| compound | system | functional | remark | result |
|---|---|---|---|---|
| Ir_3 on TiN(111) whose next N layer is fully replaced by O | most stable structure located, not reacted with the substrate | r2SCAN+rVV10 | this method missed its lab check; rests on an intact structure that is metastable against reacting with the surface; an idealized termination | island binding energy per atom with respect to well-separated adatoms (> 0 if bound) 2.14 eV; energy to remove one atom from the cluster as an isolated adatom 3.45 eV; energy per atom relative to the bulk metal 3.80 eV; mean adsorption energy per atom relative to free atoms (positive = exothermic) 3.77 eV |
| a 2-atom Ta cluster on α-cristobalite SiO2(101) with 4.9 single silanols per nm² | lowest form found, unreacted with the surface | r2SCAN+rVV10 | this method missed its lab check; may include a change of the surface itself; rests on an intact structure that is metastable against reacting with the surface | island binding energy per atom with respect to well-separated adatoms (> 0 if bound) 1.96 eV; energy to remove one atom from the cluster as an isolated adatom 3.93 eV; energy per atom relative to the bulk metal 5.12 eV; mean adsorption energy per atom relative to free atoms (positive = exothermic) 3.18 eV |
| a 3-atom W cluster on Si(100)-(2×1), with one OH and one H on each dimer, and every OH on the same side of the row | lowest form found, including any reaction with the surface | r2SCAN+rVV10 | this method missed its lab check; an atom lies within the surface; includes the cost of raising sunken adatoms to the surface; it reacts with the surface, and a lower structure may well be missing | island binding energy per atom with respect to well-separated adatoms (> 0 if bound) 1.18 eV |